mBEEF run on Ti2In3 (P4/m, No. 83) finished: near-Fermi-level density of states (DOS, window half-width ≈ 0.4 eV) = 0.611 states/eV per atom